Computed values

B substituting for Si close to the interface of SiO₂ with the polar 4H-SiC surfaces, within the 4H-SiC layer, 1.5 Å from its C-polar (0001̄) face adjoining SiO₂ at interface 2, site bonded to 4 C
functional: r2SCAN
remark: one site in one model; the same calculation in HSE06 missed its lab check
effective correlation energy U_eff at charge state 0: 0.30 eV

BAs (F-43m) at a substitutional Be doping level of 5.7×10²⁰ cm⁻³ (B-site dopant fraction x = 1.56%), neutral dopants on a regular lattice, r2SCAN cell of the dopant-free crystal, SOC off
functional: TASK on r²SCAN geometries
remark: not checked against measurements
EV − EF (undoped host with the same number of holes in jellium): 0.285 eV

4H-SiC, Sc substitutional on Si neighboring a P substitutional on C, 4H polytype, 0 charge state, at the C site with 4 Si neighbors at 1.89 Å and the Si site with 4 C neighbors at 1.88–1.89 Å
functional: r2SCAN
remark: such values missed their lab check
C 1s core-electron binding energy shift ΔCEBE referenced to defect-free bulk (initial-state model, mean of 3 atoms at a distance of 2.4 Å from the defect centre): -1.00 eV
Si 2p core-electron binding energy shift ΔCEBE referenced to defect-free bulk (initial-state model, mean of 3 atoms at a distance of 2.8 Å from the defect centre): 0.01 eV
C 1s core-electron binding energy shift ΔCEBE referenced to defect-free bulk (initial-state model, mean of 4 atoms at a distance of 3.4 Å from the defect centre): 0.06 eV
defect-induced change in the 1s binding energy of one carbon atom 3.6 Å from the center of the defect (initial-state model, relative to the perfect crystal): 0.75 eV
Si 2p core-electron binding energy shift ΔCEBE referenced to defect-free bulk (initial-state model, mean of 3 atoms at a distance of 3.6 Å from the defect centre): -0.07 eV
defect-induced change in the 2p binding energy of one silicon atom 4.5 Å from the center of the defect (initial-state model, relative to the perfect crystal): 0.24 eV

single iridium atom on the (0001) face of osmium
functional: transition-state theory on PBEsol with r²SCAN+rVV10's prefactor
remark: the same calculation in r2SCAN+rVV10 missed its lab check on barriers
hopping rate per path in the easiest direction at 25 °C: 8.2 s⁻¹
hopping rate per path in the easiest direction at 100 °C: 1700 s⁻¹
hopping rate per path in the easiest direction at 250 °C: 770000 s⁻¹
hopping rate per path in the easiest direction at 400 °C: 2.3e+07 s⁻¹

amorphous oxide of In and Zn in the atomic ratio 5:1, O atom (bonded to 3 In; 2.72 Å from the defect) at an O vacancy (charge 0; the missing O was bonded to 3 In and 1 Zn; nearest metals In at 2.1 Å, Zn at 2.1 Å, In at 2.1 Å, In at 2.4 Å and In at 3.8 Å)
functional: r2SCAN
remark: such values missed their lab check; a learned potential made the glass; it may ionize in a larger cell; the sign means little, as η is near 1
¹⁷O quadrupolar coupling constant C_Q: 1.51 MHz
quadrupolar asymmetry: 1

Bi3SbTe6 (space group R-3m), interstitial Pt, an ordered alloy, with the pure elements as reservoirs
functional: rev-vdW-DF2 with HSE06 band edges
remark: a lower state may be missing; not checked against measurements
defect formation enthalpy with the Fermi energy at midgap: 0.73 eV
thermodynamically stable charge state at EF = E_VBM + Eg/2: 0.00 e

Zn₂SnO₄ (P₄₁₂₂) with Zr replacing 12.5% of the Zn atoms, i.e. 3.1×10²¹ Zr atoms per cm³, uncharged dopants in a regular array, each next to 4 oxygen atoms, r2SCAN lattice as before doping, point symmetry 1 at the dopant, SOC ignored
functional: HSE06 on r²SCAN geometries
remark: not checked against measurements; the host is distorted throughout the cell; another form is close in energy, and other methods may prefer it; one dopant per cell can't show mixed charge states
number of free carriers per dopant atom in the host bands: 0.00

uncovered (0001) face of ruthenium, band of the symmetric N-H stretch of NH2 bonded to two Ru (2 modes per cell) at the reacting site after the step N2H4 → NH2* + NH2* (N2H4 dissociates at its N-N bond), simulation cell of 1.0 nm²
functional: r²SCAN+rVV10
remark: not checked against measurements; the product may have lower forms
out-of-plane IR intensity per cell: 1.3 km/mol

dried amorphous SiO2, with strained, exposed Si and 1.4 free OH per nm², C atom (bonded to H, 2 C and Mg; C-C 1.37 to 1.48 Å, C-Mg 2.34 Å) of intact adsorbed MgCp2, coverage 0.69 per nm²
functional: r²SCAN ΔSCF on r²SCAN+rVV10 geometries
remark: not checked against measurements; one small patch, and a learned potential made the glass; the surface is metastable, as it has a lower form; partly dissociated, with a bond stretched by over 18%; at best metastable, as a reacted form is lower
initial-state C 1s core-level binding-energy shift (reference: C bonded to H, 2 C and Mg in gaseous MgCp2): 1.74 eV

bare Au(111), ordered monolayer of the carboxylic acid C12H24O2 (R-COOH → RCOO* + ½ H2, R = undecyl), 5.49 molecules per nm², 2 per cell
functional: optB88-vdW on rev-vdW-DF2 geometries
remark: this kind of calculation missed its lab check; such changes were mostly too negative; noisy by about 0.05 eV; without the herringbone reconstruction
work function change upon coating: -0.88 eV

layered hexagonal (held flat) AlN with Mg on 37.5% of the cation sites and Mo on 12.5% of the cation sites, stress-free, one quasi-random Al24Mg18Mo6N48 cell
functional: r2SCAN
remark: not checked against measurements; an electronic state is unsure; a structure has almost no gap, so the k-mesh may be too coarse; a structure wasn't relaxed in its final electronic state; sensitive to the k-mesh or electronic state
E − Ewz: 24.4 meV per formula unit

tetragonal SrTiO₃ (space group I4/mcm, no. 140), Pt substitutional on Ti, spin-polarized, total moment 0 μB at charge state 0 and 1 μB at charge state -1
functional: HSE06
remark: depends on the cell's size; may include a distortion of the host itself; from an extrapolated curve; such values missed their lab check
Franck–Condon energy EFC in final charge state -1, from the ground-state geometry of initial charge state 0: 1.33 eV
SHR in charge state -1, from the geometry of charge state 0: 35

reaction CuI* + H* → Cu* + HI* on Al-terminated θ-CuAl2(001) precovered with 19.2 H per nm², A = 1.46 nm²
functional: RPBE//rev-vdW-DF2
remark: the layer rearranges into a higher form than its reference, and a lower one may exist; the path's real top is probably higher; only an estimate, as no saddle converged
transition-state energy relative to the separately adsorbed reactants: 1.72 eV

Hf (space group P63/mmc), interstitial Pd
functional: RPBE on r²SCAN geometries
remark: not checked against measurements
solution energy of Pd relative to bulk Pd: 1.72 eV

aqueous oxidation of the Ge-Ge bond of Ge(OGeH3)2(GeH3)-GeH3 (a cluster model of germanium under its native oxide) by H2O2, 1 M etchant, +3 explicit H2O, multi-step oxidation
functional: ωB97M-V/SMD//B3LYP-D4
remark: this method missed its lab check; ωB97M-V's barriers for Ge and SiGe are far above those from measured etch rates
gas-phase electronic contribution to the activation free energy at 25 °C: 1.8 kJ mol⁻¹
continuum solvation contribution to the Gibbs energy of activation at 25 °C: 64.8 kJ mol⁻¹
ΔZPE term of the free-energy barrier ΔG‡ at 25 °C: 2.9 kJ mol⁻¹
ΔH_therm contribution to ΔG‡(25 °C): -3.4 kJ mol⁻¹
entropy correction (-TΔS) to the Gibbs activation energy at 25 °C: 64.8 kJ mol⁻¹

a bilayer of H-WSTe (Te-W-S from the bottom) on H-WSTe (S-W-Te from the bottom) sliding from AbA BaB to AbA CbC stacking, sites lettered from the bottom, anions in capitals
functional: r²SCAN+rVV10
remark: not checked against measurements
maximum interlayer shear stress for sliding out of AbA BaB stacking: 785 MPa

sapphire (Al₂O₃), H interstitial neighboring a Zn substitutional on Al, spin-polarized, total moment 0 μB at charge state 0 and 1 μB at charge state -1, not the lowest-energy structure but a metastable one at charge state -1
functional: HSE06
remark: one charge is never the lowest (negative U); one vibration describes it poorly; from an extrapolated curve; such barriers missed their lab check, and real ones can be far lower
classical thermal barrier for electron capture from the 1D configuration-coordinate model, starting charge state 0: 0.83 eV
Marcus barrier for electron capture in charge state 0: 0.57 eV

OsAl (space group Pm3̄m, no. 221), Zn diffusing by the vacancy mechanism, on the Al sublattice, in a pair with one Al vacancy
functional: optB86b-vdW on r²SCAN geometries
remark: not checked against measurements; in the lowest pair an atom of Os has filled the Al vacancy and left its own site empty
impurity–vacancy binding energy (positive if attractive): 0.24 eV

amorphous In-Ga-Zn oxide (In:Ga:Zn = 10:1:1), In atom (bonded to 5 O at 2.06 to 2.26 Å), defect-free, quenched sample 7
functional: r2SCAN
remark: such values missed their lab check, which had only other elements; a learned potential made the glass; the sign means little, as η is near 1
QCC C_Q for In-115: 206 MHz
quadrupolar asymmetry: 0.98

h-BN (space group P63/mmc), Mg on B's site next to interstitial H, at the measured lattice, charge -1, spin 1/2, about Cs symmetry, nucleus: N with 3 B at 1.45 to 1.51 Å and 1 Mg at 2.25 Å, 1.51 Å from the atom with the most spin
functional: HSE06
remark: this charge is never the stable one
¹⁴N isotropic hyperfine coupling constant: 19.4 MHz
¹⁴N anisotropic hyperfine constant b (A∥ = a + 2b): 2.04 MHz
spin density integrated over the atom's Voronoi cell: 0.047 electrons
PAW-sphere s spin population of the atom: 0.006 electrons
p-orbital spin population in the atom's PAW sphere: 0.017 electrons

unmodified ZrN (100) surface, ordered monolayer of the phosphonic acid C12H27O3P (R-PO(OH)2 → RPO3H* + ½ H2, R = dodecyl), surface density 4.77 molecules per nm², 1 in each cell
functional: rev-vdW-DF2
remark: this kind of calculation missed its lab check; such tilts were far too large
chain tilt with respect to the substrate normal: 28 deg

amorphous InGaZnO₄ surface carrying 6.9 × 10¹⁴ OH/cm², band of the bend of OH bonded to Ga and In (the 3rd highest in wavenumber of 3 such; one mode per cell) at the reacting site after the step O-H* + O-SiH2(NEt2)* → (O)2SiH2* + HNEt2 (earlier: SiH2(NEt2)2 binds at O-H and loses NEt2 as HNEt2), simulation cell of 1.2 nm²
functional: r²SCAN+rVV10
remark: not checked against measurements; one small patch, and a learned potential made the glass; the product may have lower forms
out-of-plane IR intensity per cell: 0.4 km/mol

InSb (F-43m) at a substitutional Te doping level of 4.5×10²⁰ cm⁻³ (Sb-site dopant fraction x = 3.12%), periodic doping, neutral charge state, lattice vectors held at pristine r2SCAN+rVV10 values, SOC off
functional: LAK on r²SCAN geometries
remark: not checked against measurements
free-electron density normalized to the dopant density (n/N_dop): 1

RhSi (space group Pnma, no. 62), Ge diffusing by the vacancy mechanism, substitutional on the Si site, paired with a Si vacancy, b < a < c setting
functional: r2SCAN
Bader charge on Ge at the saddle point: 0.37 e
Ge magnetic moment at the saddle point: 0 μ_B
saddle-point relaxation volume: -0.4 Å^3
shortest Ge–Rh separation in the transition-state geometry: 2.29 angstrom
shortest Ge–Si separation in the transition-state geometry: 2.53 angstrom